Calculated properties

With r²SCAN ΔSCF, we obtain for an O atom (neighbours Ga at 1.87 Å (which has 4 O), Zn at 1.96 Å (4 O), In at 2.21 Å (6 O), In at 2.59 Å (6 O)) in amorphous In-Ga-Zn oxide (In:Ga:Zn = 2:1:1) (defect-free, quenched sample 7) (remark: not checked against measurements; a learned potential made the glass) an O 1s core-level shift (CLS) from the mean O binding energy in the pristine film of 0.19 eV. Calculations on an O atom (neighbours Ga at 1.87 Å (which has 4 O), Ga at 2.03 Å (4 O), In at 2.21 Å (5 O), In at 2.28 Å (5 O); 2.63 Å from the defect) at interstitial H (charge -1; as H on metal; nearest metals Ga at 1.6 Å, In at 2.6 Å, Zn at 2.7 Å, In at 3.4 Å and Ga at 3.6 Å) in low-density a-InGaZnO4 (ρ = 4.75 g/cm³) with r²SCAN ΔSCF (remark: not checked against measurements; a learned potential made the glass; usually not the lowest form at this charge; without the cell's charged background, about 0.2 eV higher per unit of positive charge) yield an O 1s core-level shift (CLS) from the mean O binding energy in the pristine film of 0.33 eV. With r²SCAN ΔSCF on HSE06 geometries, we obtain for an O atom (bonded to 1 H at 1.01 Å, 1 Ga at 1.97 Å and 2 In at 2.17 to 2.42 Å; bonded to the added H; 4.1 Å into the amorphous InGaZnO4 from the interface) at Sn on Ga's site with added H (charge +2; 3.1 Å into the amorphous InGaZnO4 from the interface) in a stack of SiO2 on InGaZnO4 (both amorphous) (remark: atoms' shifts narrowly missed their lab check; one small model of the interface) an O 1s core-level shift relative to the same atom in the defect-free structure of 2.29 eV. Calculations on an O atom (bonded to 2 Si at 1.64 to 1.81 Å and 1 Hf at 2.21 Å; 2.2 Å from the defect's centre; 1.8 Å into the amorphous SiO2 from the interface) at interstitial H (charge -1; 0.9 Å into the amorphous SiO2 from the interface) in a stack of HfO2 on SiO2 (both amorphous) with HSE06 ΔSCF (remark: atoms' shifts narrowly missed their lab check; one small model of the interface; includes this model's interface dipole) yield an O 1s core-level shift with respect to the mean binding energy in the interior of a-HfO2 without the defect of 1.37 eV.